Calculated properties

Compound  Space group  Method  Result
C15 TiFe2  -  r2SCAN meta-GGA  wavelength of the dip in reflectivity 420 nm; reflectance at the dip 50 %
Y4PSe3  Cmmm  r2SCAN meta-GGA  free-carrier plasma frequency 3.84 eV; root mean square (RMS) electron velocity on the Fermi surface 6.03 ×10⁵ m/s; ρλ 21.4 ×10⁻¹⁶ Ω m²; lowest free-carrier plasma energy 3.49 eV; ωp,max 4.02 eV; resistivity scaling figure of merit ρλ for the best axis 19.7 ×10⁻¹⁶ Ω m²